MS-PBEl run on tetragonal OsThSi3(100) surface (I4mm, no. 107), slab thickness = 6.3 Å finished: work function = 4.04 eV
HSE06 run on orthorhombic AuPd2Hf2(110) surface (Cmcm, no. 63), slab thickness = 9.3 Å finished: work function = 3.72 eV
mBEEF run on cubic SnNiNb(110) surface (F-43m, no. 216), slab thickness = 8.4 Å finished: work function = 4.79 eV
HSE06 run on Ni3P, (001) thin film, about 10 Å thick, with platinum in place of the outermost nickel finished: work function = 4.58 eV
HSE06 run on Pd4Cu3Al2 (P-3m1), (10-10) surface, 10.9 Å film finished: work function = 4.46 eV
GAM run on hexagonal PdCo(11-20) surface (P-6m2, no. 187), slab thickness = 6.6 Å finished: work function = 4.34 eV
r2SCAN run on cubic AlCuRh2(110) surface (Fm-3m, no. 225), slab thickness = 6.3 Å finished: work function = 4.92 eV
rVV10 run on trigonal GaYI (P-3m1, no. 164), nanosheet, 1 layer thick finished: work function = 4.27 eV